Crystal & Case & Theory & Remark & Result \\
\hline
the reaction Rh(C2H4)2(acac)* → Rh(C2H4)2* + acac* on Rh(111) precovered with 15.9 Zn per nm² & 1.57 nm² cell, acac: acetylacetonate & harmonic transition-state theory on RPBE//rev-vdW-DF2 & DFT didn't follow the whole path; may be too fast, as any rise to the separated fragments isn't counted; the reactant is unbound in this method, so this means little & decadic logarithm of the forward rate coefficient in s⁻¹ at 200 °C -6.5; decadic logarithm of the forward rate coefficient in s⁻¹ at 300 °C -3.2; decadic logarithm of the forward rate coefficient in s⁻¹ at 400 °C -1.0 \\
reaction Ru(chd)(CO)3* → Ru(cyclo[CH2CHCHCHCHCH])(CO)3* + H* on Ru(10-15) precovered with 5.9 O per nm² & 1.69 nm² cell, chd: 1,3-cyclohexadiene & harmonic transition-state theory on optB88-vdW//rev-vdW-DF2 & the same calculation in rev-vdW-DF2 missed its lab check on clean surfaces' barriers; a ligand is bound by another atom than usual; the layer rearranges into a higher form than its reference, and a lower one may exist; an adsorbed state may be short-lived; the search may have missed a lower arrangement of the layer; may be too fast, as any rise to the separated fragments isn't counted & decadic logarithm of the forward rate coefficient in s⁻¹ at 200 °C 0.8; decadic logarithm of the forward rate coefficient in s⁻¹ at 300 °C 3.0; decadic logarithm of the forward rate coefficient in s⁻¹ at 400 °C 4.5 \\
the reaction IrH(PF3)4* → Ir(PF3)4* + H* on Ir(111) precovered with 3.7 N per nm² & 1.61 nm² cell & harmonic transition-state theory on r2SCAN+rVV10//rev-vdW-DF2 & the same calculation in rev-vdW-DF2 missed its lab check on clean surfaces' barriers; an adsorbed state may be short-lived; the barrier may be too low, as DFT didn't follow the whole path & decadic logarithm of the forward rate coefficient in s⁻¹ at 200 °C 9.1; decadic logarithm of the forward rate coefficient in s⁻¹ at 300 °C 9.6; decadic logarithm of the forward rate coefficient in s⁻¹ at 400 °C 10.0; log10 of the site-normalized backward rate constant in s⁻¹ at unit coverages, 300 °C 3.7 \\